| Crystal | Symmetry | Functional | Result |
|---|---|---|---|
| HfZr4Zn | P4/mmm | DFT (r2SCAN) | N(EF) with SOC 1.38 per eV per atom; cohesive energy per atom with spin-orbit coupling (SOC) 5.03 eV atom⁻¹ |
| Ti4AuZnN2 | P-6m2 | DFT (r2SCAN) | N(EF) with SOC 0.37 per eV per atom |
| RbCoPu2S4 | Cmcm | DFT (r2SCAN) | N(EF) with SOC 0.27 per eV per atom |
| Pt5InSi | P4/mmm | DFT (r2SCAN) | N(EF) with SOC 0.43 per eV per atom |
| Ca2Rh5SnB2 | P4/mbm | DFT (r2SCAN) | N(EF) with SOC 0.24 per eV per atom |
| Li2AgSn2 | I41/amd | DFT (r2SCAN) | N(EF) with SOC 0.22 per eV per atom |
| LaIrIn2 | Cmcm | DFT (r2SCAN) | N(EF) with SOC 0.45 per eV per atom |
| LaAu4Zn6 | P-6m2 | DFT (r2SCAN) | N(EF) with SOC 0.40 per eV per atom |
| MoNiPt14 | P4/mmm | DFT (r2SCAN) | N(EF) with SOC 1.09 per eV per atom |
| Pd7AuGe2 | I4/mmm | DFT (r2SCAN) | N(EF) with SOC 0.35 per eV per atom |
| LaScPt2Zn | I-4m2 | DFT (r2SCAN) | N(EF) with SOC 0.67 per eV per atom; cohesive energy per atom with spin-orbit coupling (SOC) 4.98 eV atom⁻¹ |
| LiPu4F10 | P-1 | DFT (r2SCAN) | N(EF) with SOC 0.83 per eV per atom |
| La2Pt6Zn | P-3m1 | DFT (r2SCAN) | N(EF) with SOC 0.34 per eV per atom; cohesive energy per atom with spin-orbit coupling (SOC) 5.37 eV atom⁻¹ |
| HfMn2 | P63/mmc | DFT (r2SCAN) | N(EF) with SOC 0.69 per eV per atom; cohesive energy per atom with spin-orbit coupling (SOC) 4.33 eV atom⁻¹ |
| Na3MnPu3S8 | R-3m | DFT (r2SCAN) | N(EF) with SOC 0.79 per eV per atom |
| Sr2IrCu3Sn4 | P-4m2 | DFT (r2SCAN) | N(EF) with SOC 0.45 per eV per atom |
| Hf6BSb2 | P-62m | DFT (r2SCAN) | N(EF) with SOC 0.27 per eV per atom |
| SnBi2As3 | I4/mmm | r2SCAN+rVV10 | N(EF) with SOC 0.52 per eV per atom |
| Mg2Ir2Ge | Immm | DFT (r2SCAN) | N(EF) with SOC 0.41 per eV per atom |
| PdPt2Ag4 | R-3m | DFT (r2SCAN) | N(EF) with SOC 0.42 per eV per atom |
| La6Zn5Sb | Cmmm | DFT (r2SCAN) | N(EF) with SOC 0.84 per eV per atom |
| tungsten aluminum boride MAB phase | - | DFT (r2SCAN) | N(EF) with SOC 0.19 per eV per atom; cohesive energy per atom with spin-orbit coupling (SOC) 6.10 eV atom⁻¹ |
| Tl3NpS3 | P21/m | r2SCAN+rVV10 | N(EF) with SOC 0.21 per eV per atom |
| LaAu11Sn | C2/m | DFT (r2SCAN) | N(EF) with SOC 0.30 per eV per atom |